Simulation summary

HSE06 hybrid DFT run on C49 zirconium disilicide (remark: without LO-TO splitting) finished: highest Γ-point phonon frequency = 453 cm^-1
DFT (PBEsol) run on Ba2MgTeO6 (Fm-3m) finished: Debye characteristic temperature from elastic data = 487.6 K
PET-MAD-S 1.6 (machine-learned potential) run on Ca3Au2 (P-3m1) finished: second-order elastic constant C44 = 23.62 GPa, Poisson's ratio (Voigt–Reuss–Hill average) = 0.304, aggregate compressional wave velocity VP = 3.245 km s⁻¹, polycrystalline shear wave velocity = 1.720 km s⁻¹, Debye characteristic temperature from elastic data = 188.7 K
r2SCAN+rVV10 run on MnCu5 (Cmmm) finished: V/N = 11.9 Å3/atom
DFT (PBEsol) run on Mg2CuAlSe4 (I-42m), -1.5% biaxial strain in the (100) plane finished: strain-induced change in total energy = 1.941 meV per atom, mean in-plane normal stress in the tension-positive convention = -0.886 GPa
DFT (PBEsol) run on Pt3Cu (I4/mmm) finished: mean density of states in a window of roughly ±0.2 eV centred on EF = 1.234 states/eV per atom, Drude plasma energy ħω_p averaged over directions = 4.946 eV, ħω_p,ab = 5.208 eV, free-carrier plasma energy in the c direction = 4.376 eV, direction-averaged ρλ = 7.534 10⁻¹⁶ Ω m², (ρλ)_ab = 6.823 10⁻¹⁶ Ω m²
MVS run on Ti2MoNi (Fm-3m), on the lattice of Ti2MoAl finished: mean density of states in a window of roughly ±0.2 eV centred on EF = 0.557 states/eV per atom, average Fermi velocity = 3.212 10⁵ m/s, largest on-site spin moment = 0.002 Bohr magnetons
HSE06 hybrid DFT run on La2MgZnN (P4/mmm), at 1.5 GPa finished: theoretical bandgap energy = 0.00 eV